DFT results

Within PBEsol, F₆MoNaTl₂ (Fm3̄m) is found to have a Poisson's ratio from the Hill-averaged bulk and shear moduli of 0.350, a longitudinal wave speed c_L in a polycrystal of 3.221 km/s, a polycrystalline shear wave velocity of 1.546 km/s and a Debye temperature from elastic constants of 206.3 K.

Within MGGAC, Y2WMoGe2C (Cm) (+3% uniaxial strain along [001]) is found to have a computed E_g of 0.00 eV.

TiPd2 (I4/mmm) was studied in OFR2, where its density of states N(E) averaged over approximately E_F ± 0.2 eV equals 0.679 states/eV per atom and its mean Fermi velocity ⟨v_F⟩ equals 3.296 10⁵ m/s.

Al₂C₂CrTa₃ (P3m1) (+3% (0001) biaxial strain) was studied in HISS, where its computed E_g equals 0.00 eV.

Within r²SCAN, Ge₂Pd₄Si₂V₂Zr (Immm) is found to have a net magnetization of 0.40 μB/atom.

SeSnSr₃ (Pm3̄m) was studied in HSE12s, where its mean atomic volume equals 38.9 Å³/atom.

CoIrSr (Imma) was studied in PBEsol, where its density of states N(E) averaged over approximately E_F ± 0.2 eV equals 1.312 states/eV per atom, its DOS spin polarization near E_F equals -56.20 %, its Hill-averaged shear modulus G_H equals 35.19 GPa, its Young's modulus E in the Hill approximation equals 96.06 GPa, its max. atomic spin moment m_s equals 1.371 μ_B and its Poisson's ratio from the Hill-averaged bulk and shear moduli equals 0.365.

Cd₄SSe₂Te (Amm2) (under 2 GPa) was studied in PBEsol (remark: doubtful: the gap is so narrow that the bands may be crossed or inverted), where its computed smallest direct gap equals 0.130 eV.